PbNp₂Br₈ (space group C2/m) by r2SCAN+rVV10 => calculated energy band gap 1.8 eV
SrCrF₅ (space group P2₁/c) by HSE06 => calculated energy band gap 5.1 eV
Sr5Zn2Bi5 (space group C2/m) by r2SCAN+rVV10 => calculated energy band gap 0.0 eV
SrY₂Sn₂ (space group P4/mbm) by HSE06 => calculated energy band gap 0.0 eV
C₁₁H₉N₅OS (space group P1̄) by r2SCAN+rVV10 => calculated energy band gap 3.5 eV
K₂ScPaS₄ (space group P2/m) by HSE06 => calculated energy band gap 0.0 eV
Y₃Te₂S (space group C2/m) by r2SCAN+rVV10 => calculated energy band gap 0.0 eV
Pr₃NS₃ (space group Pnma) by HSE06 (remark: 4f levels left out) => calculated energy band gap 2.0 eV
Na₂NiZr(P₂O₇)₂ (space group P1) by HSE06 => calculated energy band gap 5.6 eV
C15H23NO5 (space group P1) by HSE06 => calculated energy band gap 3.2 eV
C₈H₈N₂O₃ (space group P1̄) by HSE06 => calculated energy band gap 3.9 eV
KFeScS3 (space group P21/m) by HSE06 => calculated energy band gap 1.7 eV
Rb₂Li₂ZrO₄ (space group C2/m) by HSE06 => calculated energy band gap 5.1 eV
LiFePtO₄ (space group Imma) by HSE06 => calculated energy band gap 2.7 eV
CsPrP₄O₁₂ (space group P2₁) by HSE06 (remark: 4f levels left out) => calculated energy band gap 7.2 eV
FePd₆Pt₅ (space group Immm) by r2SCAN => calculated energy band gap 0.0 eV
GdY₃Ag₄ (space group P4/mmm) by r2SCAN => calculated energy band gap 0.0 eV
FrCeCdSe₃ (space group Cmcm) by HSE06 => calculated energy band gap 3.0 eV
RbKTcCl₆ (space group P3̄1c) by HSE06 => calculated energy band gap 3.4 eV
Li₂CeS₃ (space group C2/m) by HSE06 => calculated energy band gap 2.3 eV
CoRuGaGe (space group F4̄3m) by HSE06 => calculated energy band gap 0.0 eV
HfSnS₃ (space group Pnma) by HSE06 => calculated energy band gap 1.7 eV
Ti₂Te₃ (space group P3̄1c) by r2SCAN+rVV10 => calculated energy band gap 0.0 eV
Ca₂Ga₂Ge (space group C2/m) by r2SCAN => calculated energy band gap 0.0 eV
FeV₂(PO₄)₃ (space group P1̄) by r2SCAN+U => calculated energy band gap 0.2 eV
BaIn₂GaSn (space group Imm2) by r2SCAN => calculated energy band gap 0.0 eV
SiI2Br (space group C2/m) by r2SCAN+rVV10 => calculated energy band gap 3.3 eV
BaYAuSe₃ (space group P2₁/m) by HSE06 => calculated energy band gap 1.2 eV
Ba3Ni2P4 (space group C2/m) by HSE06 => calculated energy band gap 0.0 eV
TlCuPaS₃ (space group Cmcm) by HSE06 => calculated energy band gap 2.2 eV
CsTiAt₃ (space group P6₃/mmc) by r2SCAN+rVV10 => calculated energy band gap 0.8 eV
C₁₁H₁₃N₃O₉Zn (space group P1̄) by HSE06 => calculated energy band gap 4.6 eV